First-principles data

Q: What does ωB97M-V//ωB97X-D3(BJ) give for gaseous NbCl4(NEtMe) (name: tetrachloro(ethylmethylamido)niobium)?
A: The Nb(4d) character of the attached electron's orbital at the anion's equilibrium geometry is 73 %, the Cl(3p) character of the attached electron's orbital at the anion's equilibrium geometry is 18 %, the portion of the geometry-optimised anion's extra-electron orbital falling outside the shells occupied in the free atoms is 6 % and the RMS radius of the excess-electron orbital in the relaxed anion is 1.6 Å.